First-principles data

the (100) tetragonal MgNiPt2 surface [I4/mmm, No. 139] (film thickness 5.9 Å) was studied in HSE06, where its net magnetic moment equals 0.36 μB/atom.
ZrAuCu [P-6m2] was studied in EAM (force field), where its elastic constant C44 equals 18.98 GPa, its Poisson's ratio (Hill average) equals 0.403, its longitudinal speed of sound in a polycrystal equals 3.733 km/s, its transverse speed of sound in a polycrystal equals 1.506 km/s and its elastic Debye temperature equals 194.8 K.
the (100) tetragonal AgBiSn surface [I4mm, No. 107] (film thickness 8.4 Å) was studied in LDA (remark: doubtful: it includes the strain energy of another functional's geometry), where its surface energy equals 0.59 J/m2.
Within r2SCAN+D3(BJ), monoclinic Pt3S9SeSn2 [Cm, No. 8] is found to have a formation energy of -0.53 eV/atom.
TaNbC2 [R3m] was studied in PET-OMAD-S (machine-learned potential), where its bulk modulus equals 293 GPa.
Ga substituting for In (next to 4 As) in In5AlP4As2 [P-4m2] (1 in 20) was studied in PET-MAD-S 1.6 (machine-learned potential), where its substitution energy equals -0.12 eV.
The Mg_{Mn} defect in full-Heusler Co2GeMn (substituted fraction x = 1/8) was studied in PBEsol, where its substitution energy equals 0.35 eV.
Within PBEsol+DMFT, monoclinic Al19GaMn6 [Cm, No. 8] is found to have a largest lasting moment of a d shell in the paramagnet of 1.095 μB and a largest instantaneous moment of a d shell of 2.183 μB.
Ga substituting for Si in Cs2SiF6 [Fm-3m] (1 in 4) was studied in LDA, where its calculated widest gap near the Fermi level equals 6.799 eV and its calculated gap between filled and empty levels equals 0.000 eV.
Within r2SCAN+D3(BJ), AlSnTe [C2/m] is found to have a shear modulus (Hill average) of 16.23 GPa, a Young's modulus (Hill average) of 40.60 GPa and a Poisson's ratio (Hill average) of 0.251.
Within HSEsol, CrPd4 [I4/m] (remark: not the ground state) is found to have a net magnetic moment of 0.73 μB/atom.
the (010) monoclinic Co3FePt surface [P21/m, No. 11] (film thickness 3.6 Å) was studied in PBEsol+SOC, where its work function equals 4.78 eV.
Within r²SCAN, a neutral Y vacancy (12-fold site) in Y5AgCu2 [I4/mcm] (32-atom cell) is found to have a density of states within about 0.4 eV of the Fermi level of 1.116 states/eV per atom.
Within r²SCAN, tetragonal GaO4Zn3 [I-42m, No. 121] is found to have a lattice constant a of 4.597 Å and a lattice constant c of 9.179 Å.
Within PET-OMat-S (machine-learned potential), rhombohedral NaRhSe2 [R-3m, No. 166] is found to have a volume of 20.9 Å³/atom.
Within r²SCAN, a (010) slab of F4MgPd (~13 Å thick ({110} of the parent tetragonal lattice)) is found to have a calculated band gap of 0.00 eV.
Within PET-MAD-S 1.6 (machine-learned potential), the neutral Si_{Ge} defect (site 4 of 8) in rhombohedral GeSi [R3m, No. 160] (supercell of 48 atoms, under silicon-rich conditions) is found to have a formation energy of -0.01 eV.
tetragonal Hg5Mn2 [P4/mbm, No. 127] was studied in LDA, where its net magnetic moment equals 1.07 μB/atom.
The Pb_{V} defect in corundum-type O3V2 (substituted fraction x = 1/16) was studied in HSEsol, where its density of states within about 0.4 eV of the Fermi level equals 0.014 states/eV per atom, its net spin moment of the cell equals 29 μB and its largest spin moment on one atom equals 1.681 μB.
the (10-10) hexagonal SiTi2 surface [P63/mmc, No. 194] (film thickness 15.2 Å) was studied in PET-OMAD-S+D3(BJ) (machine-learned potential), where its surface energy equals 3.31 J/m2.
tetragonal Ca5Ga [P4/mmm, No. 123] was studied in PBEsol, where its formation energy equals -0.15 eV/atom.
The neutral La_{i} defect in monoclinic La3Pt2Zn4 [C2/m, No. 12] (27-atom supercell, elemental reference states) was studied in PBEsol, where its formation energy equals 1.44 eV.
Within HSE06, the neutral V_{Pd} defect (site 2 of 3) in monoclinic CuGa6Pd5 [C2/m, No. 12] (36-atom supercell, elemental reference states) (remark: doubtful: it includes the strain energy of another functional's geometry) is found to have a formation energy of 1.21 eV.
Within BLYP, the (100) surface of MoCo2Pt [I-4m2] (3.7 Å film) is found to have a calculated band gap of 0.00 eV.